Task: estimate the r²SCAN+rVV10 result for Ba3InAs3 (barium indium arsenide) (Pnma, no. 62).
Answer: average Bader volume of Ba 29.4 Å3, average Bader volume of In 23.8 Å3 and average Bader volume of As 40.3 Å3

Task: estimate the r²SCAN+U result for CsCeP4O12 (P21, no. 4).
Answer: average Bader volume of Cs 38.1 Å3, average Bader volume of Ce 17.4 Å3, average Bader volume of P 2.9 Å3 and average Bader volume of O 17.0 Å3

Task: estimate the r²SCAN result for the Mg-In compound Mg15In (P-6m2, no. 187).
Answer: average Bader volume of Mg 16.0 Å3 and average Bader volume of In 52.6 Å3

Task: estimate the r²SCAN result for the Mg-Zn-Ga compound Mg6Zn2Ga (Immm, no. 71).
Answer: average Bader volume of Mg 9.1 Å3, average Bader volume of Zn 38.2 Å3 and average Bader volume of Ga 47.5 Å3